{"compound": "amorphous SiO₂ surface bearing 4.1 OH groups per nm²", "system": "reaction O-H* + HfCl4 → O-HfCl3* + HCl at a full inhibitor layer of (tert-butyl)(dimethylamino)dimethylsilane (bound by SiMe2(tBu)(NMe2) + H* → SiC6H15* + C2H7N; 2.1 per nm²), 1.45 nm² of surface per supercell", "method": "r²SCAN+rVV10", "remark": "not checked against measurements; one patch of a glass that a learned potential made; the slab has a lower form", "E_TS relative to the separated reactants [eV]": 0.06, "E_a from the adsorbed state [eV]": 0.83, "TS energy on the inhibited surface relative to that on the uninhibited surface, each at its best site [eV]": 0.79, "ΔE, separated reactants → adsorbed products [eV]": -0.16, "reaction energy between isolated reactants and isolated products [eV]": 0.08}
{"compound": "pristine TiN(100)", "system": "reaction Mo(CO)6 → Mo(CO)5* + CO* at a full inhibitor layer of methanethiol (bound by MeSH → CH3S* + ½ H2; 6.2 per nm²), less one molecule per cell,, 1.78 nm² of surface per supercell", "method": "rev-vdW-DF2//r²SCAN+rVV10", "remark": "not checked against measurements", "E_TS relative to the separated reactants [eV]": 1.35, "E_a from the adsorbed state [eV]": 1.66, "TS energy on the inhibited surface relative to that on the uninhibited surface, each at its best site [eV]": 1.92, "ΔE, separated reactants → adsorbed products [eV]": 0.51}
{"compound": "bare (0001) face of ruthenium", "system": "reaction [C2H5S]* + Hf(NMe2)4 → NMe2* + [C2H5S]Hf(NMe2)3 (Hf(NMe2)4 = tetrakis(dimethylamido)hafnium) at a full inhibitor layer of diethyl disulfide (bound by Et2S2 → 2 C2H5S*; 2.5 per nm²), less one molecule per cell,, 1.57 nm² of surface per supercell", "method": "optB88-vdW//r²SCAN+rVV10", "remark": "not checked against measurements; an unconfirmed saddle", "E_TS relative to the separated reactants [eV]": -0.34, "E_a from the adsorbed state [eV]": 0.81}
{"compound": "bare W(110)", "system": "reaction Hf(NEtMe)4 → C12H31HfN4* + H* (by C-H scission; Hf(NEtMe)4 = tetrakis(ethylmethylamido)hafnium) at a full inhibitor layer of butanethiol (bound by BuSH → C4H9S* + ½ H2; 6.1 per nm²), less one molecule per cell,, 1.48 nm² cell", "method": "r²SCAN+rVV10", "remark": "not checked against measurements; a higher saddle may lie on the way; the reference layer relaxed to a lower form", "E_TS relative to the separated reactants [eV]": 1.64, "E_a from the adsorbed state [eV]": 2.36, "TS energy on the inhibited surface relative to that on the uninhibited surface, each at its best site [eV]": 5.05}
{"compound": "amorphous HfO₂ surface bearing 6.7 OH groups per nm²", "system": "reaction O-H* + HfCl4 → O-HfCl3* + HCl at a full inhibitor layer of pinacolborane (bound by HBpin + H* → BC6H12O2* + H2; 3.3 per nm²), less one molecule per cell,, 1.19 nm² of surface per supercell", "method": "ωB97M-V//r²SCAN+rVV10", "remark": "not checked against measurements; one patch of a glass that a learned potential made; the top may be a constrained point on the way into the layer", "E_TS relative to the separated reactants [eV]": -0.78, "TS energy on the inhibited surface relative to that on the uninhibited surface, each at its best site [eV]": 0.82}
{"compound": "bare Cu(111)", "system": "reaction Hf(NMe2)4 → Hf(NMe2)3* + NMe2* (Hf(NMe2)4 = tetrakis(dimethylamido)hafnium) at a full inhibitor layer of butyltrihydroxysilane (bound by Si(nBu)(OH)3 → SiC4H11O3* + ½ H2; 5.4 per nm²), 1.48 nm² cell", "method": "optB88-vdW//r²SCAN+rVV10", "remark": "not checked against measurements; a surface atom is drawn up, over an unknown barrier; from a constrained structure, not a true saddle; its electronic state is in doubt; the reference layer relaxed to a lower form", "E_TS relative to the separated reactants [eV]": 2.79, "E_a from the adsorbed state [eV]": 3.51}